DFT results

Task: estimate the DFT-r2SCAN result for LuHfFe3Co (R3m).
Answer: calculated electronic band gap 0.00 eV

Q: What does DFT-r2SCAN give for TbCuGe (P6$_3$mc, hexagonal) (remark: 4f levels left out)?
A: The calculated electronic band gap is 0.00 eV.

Task: estimate the DFT-r2SCAN result for SrTa2V2O11 (Cm).
Answer: calculated electronic band gap 3.17 eV

Task: estimate the HSE06+D3 result for KO$_2$H$_3$ (P2$_1$/c, monoclinic).
Answer: calculated electronic band gap 6.43 eV

Task: estimate the DFT-HSE06 result for BaP$_2$O$_3$N$_2$ (Pmn2$_1$, orthorhombic).
Answer: calculated electronic band gap 6.24 eV

Q: What does r²SCAN+U give for K$_2$CoO$_3$ (Cmce, orthorhombic)?
A: The calculated electronic band gap is 1.82 eV.

Q: What does r²SCANh give for KZnAs (P6$_3$/mmc, hexagonal)?
A: The calculated electronic band gap is 1.30 eV.

Q: What does DD-r²SCANH give for K$_2$Be$_2$O$_3$ (P2$_1$/c, monoclinic)?
A: The calculated electronic band gap is 7.57 eV.

Q: What does DFT-HSE06 give for CsScSe2 (P63/mmc)?
A: The calculated electronic band gap is 2.22 eV.

Q: What does DFT-HSE06 give for ordered Rb$_{0.5}$K$_{0.5}$GeCl$_3$ (P2$_1$, monoclinic)?
A: The calculated electronic band gap is 4.49 eV.

Q: What does DFT-HSE06 give for LuCuOSe (P4/nmm, tetragonal)?
A: The calculated electronic band gap is 2.15 eV.

Q: What does DD-r²SCANH with spin-orbit coupling give for Ba$_2$LaBiO$_6$ (Fm$\bar{3}$m, cubic)?
A: The calculated electronic band gap is 4.72 eV.
When Ba2LaBiO6 (phase not stated) is measured, the optical gap is 1.77 eV (powder, square-root (indirect-type) extrapolation, diffuse reflectance).

Task: estimate the DFT-r2SCAN result for LiCo2CrS4 (R-3m).
Answer: calculated electronic band gap 0.77 eV

Task: estimate the r²SCAN+D4 result for TiPt$_2$ (I4/mmm, tetragonal).
Answer: calculated electronic band gap 0.00 eV

Q: What does HSEsol give for RbCdInSb$_2$ (I$\bar{4}$m2, tetragonal)?
A: The calculated electronic band gap is 0.00 eV.

Q: What does DFT-HSE06 give for TlLuO$_2$ (R$\bar{3}$m, rhombohedral)?
A: The calculated electronic band gap is 1.96 eV.

Q: What does r²SCAN+rVV10 give for PbBi2O4Br2 (Ccce)?
A: The calculated electronic band gap is 0.95 eV.

Q: What does r²SCAN+rVV10 give for Ba$_3$CrS$_5$ (P6$_3$/mcm, hexagonal)?
A: The calculated electronic band gap is 0.00 eV.

Task: estimate the DFT-r2SCAN result for LiMg2AuF8 (P1).
Answer: calculated electronic band gap 1.83 eV

Q: What does DFT-HSE06 give for BaPt (P6$_3$/mmc, hexagonal)?
A: The calculated electronic band gap is 0.00 eV.

Task: estimate the DD-r²SCANH with spin-orbit coupling result for Li$_2$LuYO$_4$ (I$\bar{4}$m2, tetragonal).
Answer: calculated electronic band gap 7.23 eV

Task: estimate the GW (G₀W₀@r²SCAN) result for Tl$_3$TaTe$_4$ (I$\bar{4}$3m, cubic) (start: r²SCAN).
Answer: calculated electronic band gap 2.16 eV

Task: estimate the r²SCAN+rVV10 result for TeSe$_2$ (P$\bar{3}$m1, trigonal).
Answer: calculated electronic band gap 0.15 eV

Task: estimate the DFT-PBE result for CsB$_3$S$_5$ (C2, monoclinic).
Answer: calculated electronic band gap 2.30 eV